First-principles data

According to r²SCAN+rVV10, I$_{3}$NbRb (P6$_{3}$/mmc) has a density of 4.97 g/cm³, an energy above competing phases of 85 meV/atom and a cohesive energy of 3.36 eV/atom.
At the r²SCAN+rVV10, harmonic level, PI3 (P213) shows a lowest optical phonon at Γ (negative if imaginary) by r2SCAN of 24 cm⁻¹, a highest phonon at Γ without the LO shift by r2SCAN of 311 cm⁻¹, a lowest phonon among the waves that double the cell (negative if imaginary) by r2SCAN of 15 cm⁻¹, a most imaginary phonon (negative, or 0 if there is none) by r2SCAN of 0 cm⁻¹, a top of the phonon spectrum by r2SCAN of 320 cm⁻¹ and a mean phonon frequency by r2SCAN of 117 cm⁻¹.
At the r²SCAN+U+rVV10 level, HI$_{5}$W$_{2}$ (Amm2) shows a density of 5.95 g/cm³.
According to PBE, AgTeTl (Pnma) has a net magnetic moment of 0.00 μB/atom.